Calculated properties

Compound; Symmetry; System; Functional; Net spin on the atom (in its Voronoi cell) [electrons]; Net s spin on the atom (in its PAW sphere) [electrons]
diamond cubic silicon; Fd-3m, No. 227; Ru(i) center, charge -1, spin 1/2, about D2d symmetry, nucleus: Si with 4 Si at 2.35 to 2.36 Å, 5.94 Å from the atom with the most spin, mean of 4 alike; HSE; -0.003; -0.001